Calculated properties

Formula, Space group, System, Functional, Remark, Result
stibnite diantimony trisulfide, Pnma, "Mo-for-Sb substitution, Wyckoff 4c, CN = 5 (S), d_avg = 2.70 Å", G0W0 from r²SCAN + r²SCAN+rVV10 relaxation energies, less sure for a partly filled d or f shell; a charge may not be stable; not converged with the cell's size; not checked against measurements, (3+/2+) CTL above the VBM 0.61 eV
ordered In₀.₂₅Al₀.₇₅As, P-43m, "Ir-for-Al substitution, alloy with an ordered atomic arrangement", DFT-HSE06, "spin-orbit coupling matters here, and is left out; less sure for a partly filled d or f shell; a charge may not be stable", (2+/+) CTL above the VBM 0.12 eV; (2+/+) CTL below the CBM 2.03 eV
HfSiO4, I41/amd, "B on Si's site next to P on Si's site, in its lowest form at each charge", DD-r²SCAN, not checked against measurements, "(+/0) CTL above the VBM 1.75 eV; dε(+1/0)/dP, referenced to the VBM -9 meV/GPa; rate of change with pressure of E_C − E_T for the (+1/0) level 33 meV/GPa"
4H-SiC, P63mc, "interstitial C next to interstitial C, in its lowest form at each charge", DD-r²SCAN, not checked against measurements, "(+/0) CTL above the VBM 0.88 eV; dε(+1/0)/dP, referenced to the VBM 8 meV/GPa; rate of change with pressure of E_C − E_T for the (+1/0) level -5 meV/GPa"
BN, F-43m, "interstitial N, net spin 2 μB at charge +1 and 1 μB at charge 0", DFT-r2SCAN, this method missed its lab check, (+/0) CTL above the VBM 1.32 eV; (+/0) CTL below the CBM 3.68 eV
monoclinic hafnium(IV) oxide, -, "F interstitial defect neighboring a Ca-for-Hf substitution, total magnetic moment 1 μB for q = -2 and 0 μB for q = -3, metastable configuration at q = -2", DFT-r2SCAN, one charge is never the lowest (negative U); this method missed its lab check, (2-/3-) CTL above the VBM 1.16 eV; (2-/3-) CTL below the CBM 3.42 eV
MgZnSe2, P-4m2, "Nb on Zn's site, an ordered alloy", DD-RSH-CAM, less sure for a partly filled d or f shell, (3+/2+) CTL above the VBM 0.34 eV; (3+/2+) CTL below the CBM 3.42 eV; (2+/+) CTL above the VBM 0.93 eV; (2+/+) CTL below the CBM 2.82 eV; (+/0) CTL above the VBM 2.85 eV; (+/0) CTL below the CBM 0.91 eV
alpha-quartz silicon(IV) oxide, -, "H interstitial defect neighboring a S-for-O substitution, energetically preferred configuration in each charge state", DD-r²SCAN, not checked against measurements, "(+/-) CTL above the VBM 6.75 eV; dε(+1/-1)/dP, referenced to the VBM 61 meV/GPa; rate of change with pressure of E_C − E_T for the (+1/-1) level 68 meV/GPa"
anatase titanium(IV) oxide, I4₁/amd, "Cu-for-Ti substitution, N↑ − N↓ equivalent to 2 μB at q = -1 and 1 μB at q = -2", DFT-r2SCAN, this method missed its lab check, (-/2-) CTL above the VBM 1.44 eV; (-/2-) CTL below the CBM 1.09 eV
zinc-blende ZnS, F-43m, interstitial Ru, DFT-HSE06, a lower state may be missing; less sure for a partly filled d or f shell; a charge may not be stable; the host's gap may be too narrow; this method missed its lab check, (0/-) CTL above the VBM 3.34 eV; (0/-) CTL below the CBM 0.04 eV
zinc-blende Si₀.₅Ge₀.₅, -, "Si monovacancy neighboring a P-for-Si substitution, ordered-alloy cell, N↑ − N↓ equivalent to 2 μB with defect charge -1 and 1 μB with defect charge -2", DFT-HSE06, the same atoms are lower as another defect; the spin is unsure, (-/2-) CTL above the VBM 0.82 eV; (-/2-) CTL below the CBM 0.27 eV
aluminium nitride (AlN), -, "Hf-for-Al substitution neighboring a Ca-for-Al substitution, energetically preferred configuration in each charge state", DD-r²SCAN, not checked against measurements, "(0/-) CTL above the VBM 5.86 eV; dε(0/-1)/dP, referenced to the VBM 12 meV/GPa; rate of change with pressure of E_C − E_T for the (0/-1) level 31 meV/GPa"
rutile GeO2, P42/mnm, interstitial Mo, G0W0 from r²SCAN + r²SCAN relaxation energies, a lower state may be missing; less sure for a partly filled d or f shell; an unsure finite-size correction; the host's gap may be too narrow; not converged with the cell's size; not checked against measurements, (6+/5+) CTL above the VBM 0.45 eV
bixbyite lanthanum sesquioxide, -, Pt interstitial defect, DD-RSH-CAM, "a lower state may be missing; spin-orbit coupling matters here, and is left out; less sure for a partly filled d or f shell; r2SCAN misplaces the host's 4f levels; an unsure finite-size correction; the carriers may be the host's own; a charge may not be stable; the host's gap may be too wide; this method missed its lab check", (5+/4+) CTL above the VBM 0.30 eV; (5+/4+) CTL below the CBM 5.91 eV
luzonite Ga₀.₇₅Al₀.₂₅As, P-43m, "F interstitial defect, alloy with an ordered atomic arrangement", DD-RSH-CAM, a lower state may be missing; this method missed its lab check, (+/-) CTL above the VBM 0.28 eV; (+/-) CTL below the CBM 1.62 eV
cubic Y2O3, Ia-3, "Sc on Y's site, on the Y site with 6 O neighbours at a mean 2.28 Å, net spin 0 μB at charge 0 and 1 μB at charge -1", HISS, the host itself traps this carrier about as well; this method missed its lab check, (0/-) CTL above the VBM 6.13 eV; (0/-) CTL below the CBM 0.29 eV